formula; symmetry; system; functional; result
rhombohedral ScGa2Al2N5 (scandium gallium aluminum nitride); #160; pressure: 5 GPa; DFT-LDA; mh* (harmonic average over directions) 0.691 m_e
monoclinic TiVO4 (titanium vanadium oxide); #7; -; DFT (PBEsol); "shortest Ti–X distance (X in the first shell) 1.857 angstrom; maximum distance from Ti to its first-shell neighbors 2.110 angstrom"